Computed values

K4Pu3TiTe8 (R-3m) by r²SCAN+rVV10 => opposite-spin valence band edge below the VBM 0.69 eV, energy separation between the spin-up and spin-down conduction band minima 0.67 eV
LaCuNb2O7Cl (Pbam) by r²SCAN+U => opposite-spin valence band edge below the VBM 0.29 eV, energy separation between the spin-up and spin-down conduction band minima 0.44 eV